corundum-type indium(III) oxide, Au_In, 1 in 12; HSE; calculated max. energy gap near E_F 1.544 eV; calculated HOMO-LUMO energy gap ΔE_HL 1.544 eV; net μ_spin per cell 2 Bohr magnetons; largest local magnetic moment (spin contribution) 0.941 Bohr magnetons; vs experiment: undoped In2O3 (corundum type, R-3c): band gap = 3.0 eV (approximate)
GdPt2Si2 (gadolinium platinum silicide) in #129, (100) slab, 8.3 Å film; GGA-PBEsol; surface energy σ 1.5 J/m^2
Hf2Zr2CN in #5; SCAN; calculated band-gap energy 0.0 eV
Y2FeGa6 intermetallic in #225, (111) slab, 4.9 Å film; r²SCAN; total magnetic moment per atom 0.2 μB per atom
LiMoOsAl intermetallic in #216, (110) slab, 10.6 Å film; r²SCAN; work function φ 4.1 eV
Pb6SnSSe6 in #8, neutral V_Pb (site 3 of 6), 42-atom cell, from the pure elements; r2SCAN+rVV10 (remark: doubtful: it includes the strain energy of another functional's geometry); formation enthalpy 2.2 eV
Na4Se3S in #156; mTASK; hole eff. mass (directional harmonic avg.) 1.075 m0
PtSiSb in Pbca; LMBJ; calculated max. energy gap near E_F 0.207 eV; calculated HOMO-LUMO energy gap ΔE_HL 0.207 eV
Ruddlesden–Popper Sr3Ti2O7 in I4/mmm, P substituting for O (site 1 of 3), 1 in 28; r2SCAN+rVV10; calculated HOMO-LUMO energy gap ΔE_HL 0.774 eV
Sc2TiNbGe2 (scandium titanium niobium germanide) in #115, Ta_Sc, 1 in 8; HSE (remark: doubtful: it includes the strain energy of another functional's geometry); ΔE_sub 1.2 eV
V7Sn in I4/mmm, (100) surface, 10.6 Å film; GGA-PBEsol; work function φ 4.6 eV
FeBi2F8 in C2/m; r2SCAN+rVV10; CBM effective mass 1.73 m0